Formula; Space group; System; Functional; Remark; Result
cubic MnVRb2F6; No. 225; Ti_V center, site fraction 1/4; PBEsol; -; "net μ_spin per cell 9 μB; largest single-site spin moment (m_max) 4.359 μB"
hexagonal GaCuMn(11-20) slab; No. 187; 4.1 Å thick film; BEEF-vdW; -; work function 4.68 eV
tetragonal Ni8Ge; No. 139; V_Ni[0] center (next to 1 Ge and 11 Ni), Ge-rich case, periodic cell with 27 atoms; BEEF-vdW; doubtful: it includes the strain energy of another functional's geometry; defect formation energy 1.20 eV
tetragonal Cu4Pt3(101) slab; No. 139; 8.2 Å thick film; HSE06; doubtful: it includes the strain energy of another functional's geometry; surface energy 1.81 J/m²
tetragonal Ni2TiZrGe2; No. 115; -; PBE0; -; θD from the mean sound velocity 479.1 K
Ba3RhC3N3; P63/m; (0001) surface, 11.5 Å film; PET-OMat-S (machine-learned potential); -; surface energy 0.33 J/m²
orthorhombic TaNb2VO8(010) slab; No. 44; 10.2 Å thick film; HSE06; "not the ground state; doubtful: it includes the strain energy of another functional's geometry"; surface energy 0.55 J/m²
monoclinic Al8Ag4Y; No. 12; V_Al[0] center (14-fold site), relative to the pure elements, supercell of 26 atoms; PET-OMat-S (machine-learned potential); -; defect formation energy 0.61 eV